Computed values

Within r2SCAN+rVV10, the band of the antisymmetric C-H stretch of CH3 bonded to O (6 modes per cell) at the reacting site after the step Hf-O-H* + Ti(OMe)4 → Hf-O-Ti(OMe)3* + MeOH (earlier: HfCl4 binds at O-H and loses Cl as HCl, then H2O replaces the grafted group's Cl with OH, releasing HCl (three times)) on Q³ α-cristobalite SiO2(101) surface (4.9 SiOH nm⁻²) (cell area 1.6 nm²) (remark: the product may have lower forms) is found to have a d_avg of the bonds involved in the stretching mode of 1.094 Å and a Cartesian interatomic force constant along the bond of 29.5 eV/Å².
Within PBEsol, the band of the Al-O stretch of O bonded to Al, C and two Mo (mixed with the skeletal bend at O bonded to Al, C and two Mo; skeletal bend at Mo bonded to Al, 10 Mo and O; the higher in wavenumber of 2 such; one mode per cell) at the reacting site after the step AlMe2(OiPr) → AlMe(OiPr)* + Me* on clean Mo(110) (cell area 1.1 nm²) (remark: the product may have lower forms) is found to have a d_avg of the bonds involved in the stretching mode of 1.897 Å.
The band of the Si-N stretch of NH2 bonded to Si (mixed with the motion of the slab's own bonds; 7 modes per cell) at the reacting site before the step N-H* + MoF6 → N-MoF5* + HF on β-Si3N4(0001) with 6.0 NH2/nm² and 6.0 NH/nm² (cell area 1.5 nm²) was studied in PBEsol (remark: other bonds also changed, which the equation doesn't show), where its d_avg of the bonds involved in the stretching mode equals 1.732 Å.
The band of the C-O stretch of CO bonded to Ni (one mode per cell) at the reacting site after the step Ni(CO)4 → Ni(CO)3* + CO* on clean Ru(0001) (cell area 1.0 nm²) was studied in rev-vdW-DF2 (remark: the product may have lower forms), where its d_avg of the bonds involved in the stretching mode equals 1.150 Å.
Within PBEsol, the band of the Hf-O stretch of OH bonded to two Hf (the lower in wavenumber of 2 such; one mode per cell) at the reacting site after the step O-H* + HfCl4 → O-HfCl3* + HCl on hydroxylated monoclinic HfO2(-111) slab carrying 2.3 bridging and 2.3 terminal OH groups per square nanometer (cell area 1.3 nm²) (remark: the product may have lower forms) is found to have a d_avg of the bonds involved in the stretching mode of 2.143 Å.
Within r2SCAN+rVV10, the band of the symmetric C-H stretch of CH3 bonded to O (one mode per cell) at the reacting site before the step OMe* → O* + CH3* (earlier: OMe is adsorbed alone) on clean Rh(111) (cell area 1.0 nm²) is found to have a d_avg of the bonds involved in the stretching mode of 1.093 Å and a Cartesian interatomic force constant along the bond of 29.8 eV/Å².
The band of the C-N stretch of NH bonded to C and two Co (one mode per cell) at the reacting site after the step aniline → NHPh* + H* (aniline dissociates at a bond to H) on bare Co(0001) (0.8 nm² cell) was studied in PBEsol (remark: the product may have lower forms), where its d_avg of the bonds involved in the stretching mode equals 1.397 Å.
Within PBEsol, the band of the symmetric Si-C stretch of CH bonded to three Si (mixed with the Si-P stretch of PH2 bonded to Si; one mode per cell) at the reacting site after the step PH3(g) → PH2* + H* (at the two atoms of one dimer (bare Si and bare C)) on clean Si(001)-2×1 (2.4 nm² cell) (remark: the product may have lower forms) is found to have a d_avg of the bonds involved in the stretching mode of 1.955 Å.
Within PBEsol, the band of the O-H stretch of hydrogen-bonded OH bonded to two Al (one mode per cell) at the reacting site after the step O-H* + SiH3(NSi2H6) → O-SiH3* + disilazane on hydroxylated alpha-Al2O3 (0001) carrying 15.3 × 10¹⁴ bridging OH/cm² (cell area 1.4 nm²) (remark: the product may have lower forms) is found to have a d_avg of the bonds involved in the stretching mode of 0.975 Å.
The band of the O-H stretch of weakly hydrogen-bonded OH bonded to Ge (one mode per cell) at the reacting site after the step O-H* + HfCl4 → O-HfCl3* + HCl on (OH + H)/Ge(100)-(2×1) with one pair on every dimer and all pairs oriented alike along the row (cell area 1.3 nm²) was studied in PBEsol (remark: the product may have lower forms), where its d_avg of the bonds involved in the stretching mode equals 0.988 Å.
The band of the Ga-O stretch of O bonded to Al, Ga and In (mixed with the Al-O stretch of O bonded to Al, Ga and In; skeletal bend at In bonded to five O; one mode per cell) at the reacting site before the step O-H* + O-AlMe2* → (O)2AlMe* + CH4 (earlier: AlMe3 monomer binds at O-H and loses Me as CH4) on a-InGaZnO4 surface at a coverage of 6.9 OH/nm² (cell area 1.2 nm²) was studied in rev-vdW-DF2 (remark: one small patch, and a learned potential made the glass), where its d_avg of the bonds involved in the stretching mode equals 1.828 Å.